Computed values

amorphous InGaZnO4 with a low mass density of 5.53 g cm⁻³, Zn atom (neighbours O at 1.94, 1.98, 2.00, 2.20 and 2.27 Å; H at 1.79 Å; nearest metal Ga at 2.88 Å; 1.79 Å from the defect) at interstitial H (charge 0; as H on metal; nearest metals Zn at 1.8 Å, Zn at 1.8 Å, Zn at 2.8 Å, Ga at 3.1 Å and Ga at 3.1 Å)
functional: LAK on r²SCAN geometries
remark: a learned potential made the glass; the structure isn't a minimum in HSE06; the isotropic part lacks core polarization; this form is never the stable one in HSE06
isotropic ⁶⁷Zn hyperfine coupling: -55.9 MHz
principal ⁶⁷Zn hyperfine value (smallest in size): -41.1 MHz
principal ⁶⁷Zn hyperfine value (middle in size): -49.1 MHz
principal ⁶⁷Zn hyperfine value (largest in size): -77.6 MHz